Simulation summary

Calculations on a (0001) slab of intermetallic ScPt2Zn2Ga2 (R-3m) (6.9 Å thick layer) with DFT (PBEsol) yield a calculated band gap of 0.00 eV.
Calculations on HfZrVS6 (hafnium zirconium vanadium sulfide) (Cm) with rVV10 yield a calculated band gap of 0.00 eV.
Calculations on intermetallic Pd3AgHg3 (C2/m) with DFT (r2SCAN) yield a formation energy of -0.15 eV per atom.
Calculations on HfVO4 (hafnium vanadium oxide) (P2/c) with r2SCAN+D3(BJ)-ATM yield a magnetic moment of 0.17 μB per atom.
With DFT (r2SCAN), we obtain for the (110) surface of Au5Zn4Al (P4/mmm) (6.7 Å film) a surface energy of 0.80 J/m².
Calculations on a (001) slab of KInS (potassium indium sulfide) (Cmcm) (6.0 Å thick layer) with r2SCAN+rVV10 yield an electron affinity of 2.27 eV.
Calculations on In2BiSb3 (indium bismuth antimonide) (P-6m2) with r2SCAN+rVV10 yield a volume of 28.3 Å³ per atom.
With PBEsol+D3(BJ), we obtain for ZnSiN2 (I-42d) a calculated band gap of 3.21 eV.
With mBEEF, we obtain for intermetallic NbV7W6 (Pm) a density of states within about 0.4 eV of the Fermi level of 0.970 states/eV per atom.
Calculations on LaGaTeSe (Pm) with DFT (r2SCAN) yield a mean distance from Se to its nearest neighbour of 2.732 Å.
Calculations on a (100) slab of intermetallic ScNiCu (Cmcm) (7.9 Å thick layer) with DFT (LDA) (remark: doubtful: it includes the strain energy of another functional's geometry) yield a surface energy of 2.16 J/m².
With DFT (r2SCAN), we obtain for a neutral Ni-site vacancy in intermetallic Hf3Fe2Ni (P4/mmm) (24-atom cell, chemical potentials of the pure elements) a formation energy of 1.37 eV.